Task: estimate the HSE06 on r2SCAN geometries result for an O atom (bonded to 1 In and 2 Ga; to 2 In and 2 Ga without the defect; 2.84 Å from the defect) at an O vacancy (charge +2; the missing O was bonded to 2 In and 1 Zn; nearest metals In at 2.3 Å, Zn at 2.6 Å, Zn at 2.8 Å, In at 2.9 Å and Zn at 3.2 Å) in amorphous In-Ga-Zn-O (In:Ga:Zn = 2:1:2) (remark: such values missed their lab check; a learned potential made the glass).
Answer: nuclear quadrupole coupling constant C_Q of ¹⁷O 3.27 MHz

Task: estimate the LAK on r2SCAN geometries result for an O atom (bonded to 1 In and 1 Ga; 3.13 Å from the defect) at an O vacancy with one H 3.4 Å away (charge +1; as H on metal; the missing O was bonded to 1 In and 3 Ga; the metals nearest to the vacant site are Ga at 1.8 Å, Ga at 2.0 Å, Ga at 2.2 Å, In at 2.7 Å and Ga at 3.3 Å) in amorphous In-Ga oxide (In:Ga = 1:2) (remark: such values missed their lab check; a learned potential made the glass).
Answer: nuclear quadrupole coupling constant C_Q of ¹⁷O -6.22 MHz

Task: estimate the HSE06 on r2SCAN geometries result for an O atom (bonded to 2 In and 2 Ga; to 1 In, 1 Ga and 1 Zn without the defect; 2.94 Å from the defect) at an O vacancy with one H 3.4 Å away (charge -1; as H on metal; the missing O was bonded to 2 In, 1 Ga and 1 Zn; the metals nearest to the vacant site are In at 1.5 Å, In at 1.8 Å, In at 2.6 Å, In at 2.8 Å and Ga at 3.4 Å) in amorphous In-Ga-Zn-O (In:Ga:Zn = 2:3:1) (remark: such values missed their lab check; a learned potential made the glass; metals trap two of the electrons, and in HSE06 such forms are almost never as stable as charge +1).
Answer: nuclear quadrupole coupling constant C_Q of ¹⁷O 3.85 MHz

Task: estimate the LAK on r2SCAN geometries result for an O atom (neighbours Ga at 1.87 Å (which has 4 O), Zn at 1.96 Å (4 O), Zn at 2.03 Å (4 O), Zn at 2.12 Å (4 O); 2.69 Å from the defect) at an O vacancy (charge +2; the missing O was bonded to 1 Ga and 2 Zn; nearest metals Zn at 2.3 Å, Zn at 2.6 Å, Ga at 2.9 Å, Zn at 3.1 Å and Zn at 3.1 Å) in amorphous gallium zinc oxide with an atomic Ga:Zn ratio of 1:2 (remark: such values missed their lab check; a learned potential made the glass).
Answer: nuclear quadrupole coupling constant C_Q of ¹⁷O 2.51 MHz and η (EFG) 0.81

Task: estimate the r2SCAN meta-GGA result for an O atom (bonded to 2 In and 1 Ga; 3.04 Å from the defect) at an O vacancy (charge 0; the missing O was bonded to 3 Ga; nearest metals Ga at 1.4 Å, Ga at 1.8 Å, Ga at 2.2 Å, Ga at 3.4 Å and Ga at 3.4 Å) in amorphous indium gallium oxide with an atomic In:Ga ratio of 1:5 (remark: such values missed their lab check; a learned potential made the glass).
Answer: nuclear quadrupole coupling constant C_Q of ¹⁷O 4.40 MHz and η (EFG) 0.76

Q: What does HSE06 on r2SCAN geometries give for an O atom (bonded to 1 In and 3 Zn; 2.53 Å from the defect) at an O vacancy holding one H (charge -1; as H on metal; the missing O was bonded to 2 In and 2 Zn; nearest metals Zn at 1.5 Å, In at 1.7 Å, Zn at 2.1 Å, In at 2.5 Å and In at 3.5 Å) in amorphous In-Ga-Zn oxide (In:Ga:Zn = 2:1:3) (remark: such values missed their lab check; a learned potential made the glass; it may ionize in a larger cell; metals trap two of the electrons, and in HSE06 such forms are almost never as stable as charge +1)?
A: The nuclear quadrupole coupling constant C_Q of ¹⁷O is -1.04 MHz.

Task: estimate the r2SCAN meta-GGA result for an O atom (bonded to 1 In, 1 Ga and 1 Zn; 2.04 Å from the defect) at interstitial H (charge +1; as a hydroxyl; nearest metals Zn at 2.3 Å, Ga at 2.4 Å, In at 2.6 Å, Ga at 3.0 Å and In at 3.0 Å) in amorphous In-Ga-Zn-O (In:Ga:Zn = 3:2:1) (remark: such values missed their lab check; a learned potential made the glass).
Answer: nuclear quadrupole coupling constant C_Q of ¹⁷O -4.25 MHz and η (EFG) 0.87

Task: estimate the LAK on r2SCAN geometries result for an O atom (bonded to 2 In and 2 Zn; 3.08 Å from the defect) at an O vacancy holding one H (charge -1; as H on metal; the missing O was bonded to 2 In, 1 Ga and 1 Zn; nearest metals In at 1.7 Å, Ga at 2.0 Å, In at 2.4 Å, Zn at 2.7 Å and Zn at 3.4 Å) in InGaZnO₄ in a low-density amorphous state at 4.75 g/cm³ (remark: such values missed their lab check; a learned potential made the glass; it may ionize in a larger cell; metals trap two of the electrons, and in HSE06 such forms are almost never as stable as charge +1).
Answer: nuclear quadrupole coupling constant C_Q of ¹⁷O 1.79 MHz

Task: estimate the r2SCAN meta-GGA result for an O atom (bonded to 1 In and 2 Ga; 3.42 Å from the defect) at interstitial H (charge +1; as a hydroxyl; nearest metals Ga at 2.3 Å, Ga at 2.4 Å, Ga at 2.7 Å, Ga at 2.8 Å and In at 2.9 Å) in amorphous indium gallium oxide with an atomic In:Ga ratio of 1:1 (remark: such values missed their lab check; a learned potential made the glass).
Answer: nuclear quadrupole coupling constant C_Q of ¹⁷O 4.64 MHz and η (EFG) 0.32

Task: estimate the r2SCAN with semicore states result for an O atom (bonded to 5 Zn at 1.99 to 2.34 Å) in amorphous gallium zinc oxide with an atomic Ga:Zn ratio of 1:5 (defect-free, quenched sample 5) (remark: such values missed their lab check; a learned potential made the glass).
Answer: nuclear quadrupole coupling constant C_Q of ¹⁷O -1.15 MHz

Task: estimate the HSE06 on r2SCAN geometries result for an O atom (bonded to 1 In and 2 Ga; 3.00 Å from the defect) at interstitial H (charge +1; as a hydroxyl; nearest metals In at 2.6 Å, In at 2.8 Å, In at 2.8 Å, Ga at 3.3 Å and In at 3.6 Å) in amorphous In-Ga oxide (In:Ga = 2:1) (remark: such values missed their lab check; a learned potential made the glass).
Answer: nuclear quadrupole coupling constant C_Q of ¹⁷O 5.23 MHz

Task: estimate the HSE06 on r2SCAN geometries result for an O atom (bonded to 3 Ga; 3.28 Å from the defect) at an O vacancy (charge +2; the missing O was bonded to 2 Ga and 1 Zn; nearest metals Zn at 2.2 Å, Ga at 2.9 Å, Ga at 3.4 Å, Ga at 3.4 Å and Zn at 3.4 Å) in amorphous gallium zinc oxide with an atomic Ga:Zn ratio of 2:1 (remark: such values missed their lab check; a learned potential made the glass; includes a lasting rearrangement of the glass).
Answer: nuclear quadrupole coupling constant C_Q of ¹⁷O 6.51 MHz

Q: What does r2SCAN meta-GGA give for an O atom (bonded to 2 In and 2 Zn; to 1 In and 3 Zn without the defect; 2.46 Å from the defect) at an O vacancy holding one H (charge +1; as H on metal; the missing O was bonded to 1 In and 3 Zn; nearest metals Zn at 1.9 Å, Zn at 1.9 Å, In at 2.4 Å, Zn at 2.8 Å and In at 3.0 Å) in amorphous indium zinc oxide with an atomic In:Zn ratio of 1:2 (remark: such values missed their lab check; a learned potential made the glass; includes a lasting rearrangement of the glass)?
A: The nuclear quadrupole coupling constant C_Q of ¹⁷O is -1.24 MHz and the η (EFG) is 0.83.

Task: estimate the r2SCAN meta-GGA result for an O atom (neighbours Zn at 1.94 Å (which has 4 O), Zn at 1.95 Å (5 O), Ga at 1.97 Å (5 O), In at 2.50 Å (4 O); 3.4 Å from the defect) at an O vacancy holding one H (charge -1; as H on metal; the missing O was bonded to 1 In, 1 Ga and 1 Zn; nearest metals Ga at 1.5 Å, In at 1.8 Å, Zn at 2.3 Å, In at 3.4 Å and Ga at 3.6 Å) in amorphous In-Ga-Zn-O (In:Ga:Zn = 1:4:1) (remark: such values missed their lab check; a learned potential made the glass; metals trap two of the electrons, and in HSE06 such forms are almost never as stable as charge +1).
Answer: nuclear quadrupole coupling constant C_Q of ¹⁷O -3.06 MHz and η (EFG) 0.64

Q: What does r2SCAN meta-GGA give for an O atom (bonded to 3 Ga; 2.75 Å from the defect) at interstitial H (charge -1; as H on metal; nearest metals Ga at 1.5 Å, Zn at 2.8 Å, Zn at 2.9 Å, Ga at 3.1 Å and Ga at 3.2 Å) in amorphous gallium zinc oxide with an atomic Ga:Zn ratio of 1:1 (remark: such values missed their lab check; a learned potential made the glass; usually not the lowest form at this charge)?
A: The nuclear quadrupole coupling constant C_Q of ¹⁷O is 5.99 MHz and the η (EFG) is 0.15.

Task: estimate the HSE06 on r2SCAN geometries result for an O atom (bonded to 3 Ga; 2.62 Å from the defect) at an O vacancy (charge +2; the missing O was bonded to 3 Ga; nearest metals Ga at 2.3 Å, Ga at 2.3 Å, Ga at 2.9 Å, Ga at 3.0 Å and Zn at 3.3 Å) in amorphous gallium zinc oxide with an atomic Ga:Zn ratio of 5:1 (remark: such values missed their lab check; a learned potential made the glass; includes a lasting rearrangement of the glass).
Answer: nuclear quadrupole coupling constant C_Q of ¹⁷O 5.60 MHz